aluminium nitride, carbon substitutional on aluminum, net spin moment: 0 μB for charge -1, 1 μB for charge -2, metastable defect configuration for charge -1; HSE06 hybrid DFT (remark: it has rearranged away from the named sites; one charge is never the lowest (negative U)); offset ΔQ of the potential energy curve minima for charge states -1 and -2 4.80 amu^½ Å; largest atomic displacement between the -1 and -2 charge states 0.93 Å
hexagonal La2O3 [P-3m1], C on O's site, net spin 0 μB at charge +4 and 1 μB at charge +3, in a metastable form at charge +3; HISS (remark: it has rearranged away from the named sites; one charge is never the lowest (negative U)); offset ΔQ of the potential energy curve minima for charge states +4 and +3 3.43 amu^½ Å; largest atomic displacement between the +4 and +3 charge states 0.14 Å
interstitial H near the interface of SiO$_2$ on Si$_{0.5}$Ge$_{0.5}$(001) strained to Si, 5.4 Å deep in the amorphous SiO$_2$ measured from interface #1, number of bonds: 1 to O for charge +1 e, 1 to Si for charge -1 e; HSE06 hybrid DFT (remark: one site in one model; one charge is only metastable; its depth differs with its charge; this method missed its lab check; includes rebonding); total mass-weighted displacement, +1/0 5.9 amu^½ Å
beta-trisilicon tetranitride, germanium-phosphorus pair ($\mathrm{Ge_{Si}}$–$\mathrm{P_{Si}}$), spin magnetic moments of 1 and 0 μB in charge states -2 and -3, respectively; HISS (remark: it has rearranged away from the named sites; one charge is never the lowest (negative U); the pair isn't bound at some charges); offset ΔQ of the potential energy curve minima for charge states -2 and -3 2.23 amu^½ Å; largest atomic displacement between the -2 and -3 charge states 0.28 Å
gallium mononitride, lithium-oxygen pair ($\mathrm{Li_{Ga}}$–$\mathrm{O_{N}}$), spin magnetic moments of 2 and 1 μB in charge states +1 and 0, respectively; r2SCAN meta-GGA (remark: one charge would lose its carrier to a band); offset ΔQ of the potential energy curve minima for charge states +1 and 0 1.05 amu^½ Å; largest atomic displacement between the +1 and 0 charge states 0.12 Å
alpha-quartz silicon(IV) oxide, boron-copper pair ($\mathrm{B_{Si}}$–$\mathrm{Cu_{i}}$), spin magnetic moments of 0 and 1 μB in charge states 0 and -1, respectively; r2SCAN meta-GGA (remark: one charge is never the lowest (negative U)); offset ΔQ of the potential energy curve minima for charge states 0 and -1 5.56 amu^½ Å; largest atomic displacement between the 0 and -1 charge states 0.53 Å
elemental silicon, carbon-chlorine pair ($\mathrm{C_{Si}}$–$\mathrm{Cl_{i}}$), net spin moment: 1 μB for charge 0, 0 μB for charge -1, metastable defect configuration for charge -1; r2SCAN meta-GGA (remark: one charge would lose its carrier to a band); offset ΔQ of the potential energy curve minima for charge states 0 and -1 0.95 amu^½ Å; largest atomic displacement between the 0 and -1 charge states 0.14 Å
4H-carborundum, chlorine-carbon pair ($\mathrm{Cl_{C}}$–$\mathrm{C_{i}}$), h configuration on the C sublattice, M(q = 0) = 1 μ_B, M(q = -1) = 0 μ_B; DD-r2SCAN (remark: it has rearranged away from the named sites); offset ΔQ of the potential energy curve minima for charge states 0 and -1 0.84 amu^½ Å; largest atomic displacement between the 0 and -1 charge states 0.07 Å
β-gallia [C2/m], sulfur-vacancy pair ($\mathrm{S_{O}}$–$\mathrm{V_{Ga}}$), Ga site with 4 O at avg. 1.84 Å and O site with 4 Ga at avg. 2.01 Å, spin moment 1 μB for charge +2 and 0 μB for charge +1, metastable state at charges +2 and +1; DD-r2SCAN (remark: it has rearranged away from the named sites; one charge is never the lowest (negative U); the same atoms are lower as another defect); offset ΔQ of the potential energy curve minima for charge states +2 and +1 2.86 amu^½ Å; largest atomic displacement between the +2 and +1 charge states 0.19 Å
zinc monoxide, ruthenium substitutional on zinc, net spin moment: 4 μB for charge +2, 5 μB for charge +1, metastable defect configuration for charge +2; DD-r2SCAN; offset ΔQ of the potential energy curve minima for charge states +2 and +1 7.36 amu^½ Å; largest atomic displacement between the +2 and +1 charge states 0.91 Å
Ga_Si near the SiO$_2$/Al$_{0.25}$Ga$_{0.75}$N polar-face interfaces, interface 2, Al$_{0.25}$Ga$_{0.75}$N (000$\bar{1}$) (N face)/amorphous SiO$_2$, d = 5.8 Å into the SiO$_2$, site bonded to 4 O atoms; HSE06 hybrid DFT (remark: one site in one model; includes a wider rearrangement of the stack; involves a charge at which the stack's own anions bond to each other; this method missed its lab check; includes rebonding); total mass-weighted displacement, +1/-1 18.4 amu^½ Å
tetragonal strontium titanium oxide [I4/mcm], molybdenum substitutional on titanium, spin magnetic moments of 2 and 3 μB in charge states 0 and -1, respectively; HISS (remark: depends on the cell's size; may include a distortion of the host itself); offset ΔQ of the potential energy curve minima for charge states 0 and -1 1.89 amu^½ Å; largest atomic displacement between the 0 and -1 charge states 0.11 Å
α-Al2O3 [R-3c], Zn on Al's site, net spin 2 μB at charge +1 and 1 μB at charge 0; r2SCAN meta-GGA; offset ΔQ of the potential energy curve minima for charge states +1 and 0 0.80 amu^½ Å; largest atomic displacement between the +1 and 0 charge states 0.06 Å
monoclinic HfO2 [P21/c], W on Hf's site next to interstitial H, net spin 1 μB at charge 0 and 2 μB at charge -1; DD-r2SCAN; offset ΔQ of the potential energy curve minima for charge states 0 and -1 3.32 amu^½ Å; largest atomic displacement between the 0 and -1 charge states 0.27 Å
nitrogen vacancy near the Si$_3$N$_4$/GaN(1$\bar{1}$00) interface, a-Si$_3$N$_4$ side, 3.5 Å from interface 2, site with 3 Si nearest neighbors; HSE06 hybrid DFT (remark: one site in one model; the defect moves or rebonds away from this site; this method missed its lab check; includes rebonding); total mass-weighted displacement, +1/-1 11.2 amu^½ Å
nitrogen vacancy near the Al$_2$SiO$_5$/GaN(0001) interface, 1.5-Å depth in GaN relative to interface 1, (0001) (Ga-polar) GaN face adjoining Al$_2$SiO$_5$, bonded to 4 Ga atoms; HSE06 hybrid DFT (remark: one site in one model; the defect moves or rebonds away from this site; this method missed its lab check; includes rebonding); total mass-weighted displacement, +1/-1 17.9 amu^½ Å
Sc on Hf's site near the interface of amorphous HfO2 on amorphous SiO2, 0.0 Å into the amorphous HfO2 from interface 2, at a site bonded to 7 O; HSE06 hybrid DFT (remark: one site in one model; the glass itself may hold the carrier; involves a charge at which the stack's own anions bond to each other; this method missed its lab check; includes rebonding); total mass-weighted displacement, +1/-1 10.3 amu^½ Å
monoclinic indium gallium zinc oxide [P2/m], aluminum-oxygen pair ($\mathrm{Al_{Ga}}$–$\mathrm{O_{i}}$), ordered-cation model, N↑ − N↓ equivalent to 0 μB at q = +2 and 1 μB at q = +1; HSE06 hybrid DFT; offset ΔQ of the potential energy curve minima for charge states +2 and +1 9.08 amu^½ Å; largest atomic displacement between the +2 and +1 charge states 0.90 Å
cubic calcium difluoride, native fluorine interstitial, spin magnetic moments of 1 and 0 μB in charge states 0 and -1, respectively; HSE06 hybrid DFT; offset ΔQ of the potential energy curve minima for charge states 0 and -1 3.34 amu^½ Å; largest atomic displacement between the 0 and -1 charge states 0.35 Å
C [Fd-3m], vacancy of C next to a vacancy of C, net spin 0 μB at charge +2 and 1 μB at charge +1; HSE06 hybrid DFT; offset ΔQ of the potential energy curve minima for charge states +2 and +1 0.40 amu^½ Å; largest atomic displacement between the +2 and +1 charge states 0.04 Å
H interstitial close to the Si(001)/HfO$_2$ interface, 0.1 Å into the amorphous HfO2 from interface 2, the lower (001) face of Si against HfO2, bonded to 1 O at charge +1, bonded to 1 H at charge -1; HSE06 hybrid DFT (remark: one site in one model; a metastable level; its rebonding leaves an atom further out short of a bond; the defect moves or rebonds away from this site; its depth differs with its charge; this method missed its lab check; includes rebonding); total mass-weighted displacement, 0/-1 10.0 amu^½ Å
magnesium monoxide, oxygen monovacancy, spin magnetic moments of 1 and 0 μB in charge states +1 and 0, respectively; r2SCAN meta-GGA; offset ΔQ of the potential energy curve minima for charge states +1 and 0 1.28 amu^½ Å; largest atomic displacement between the +1 and 0 charge states 0.09 Å
near-interfacial O_i defect in an a-HfO$_2$/a-InGa$_3$Zn$_2$O$_8$ stack, 0.4 Å into the amorphous InGa3Zn2O8 from interface 2, bonded to 1 Ga + 1 Hf + 1 O at charge 0, bonded to 1 Ga + 2 Hf + 1 Zn at charge -2; HSE06 hybrid DFT (remark: one site in one model; the glass itself may hold the carrier; this method missed its lab check; includes rebonding); total mass-weighted displacement, 0/-2 11.3 amu^½ Å
Ga vacancy near the interface between Al$_2$O$_3$ and As-terminated In$_{0.5}$Ga$_{0.5}$As(001), 5.4 Å into In$_{0.5}$Ga$_{0.5}$As from interface 2, lower As-terminated (001) In$_{0.5}$Ga$_{0.5}$As against Al$_2$O$_3$, site bonded to 4 As; HSE06 hybrid DFT (remark: one site in one model; one charge is only metastable; the defect moves or rebonds away from this site; includes a wider rearrangement of the stack; not converged with the cell's size; this method missed its lab check; includes rebonding); total mass-weighted displacement, +1/0 43.7 amu^½ Å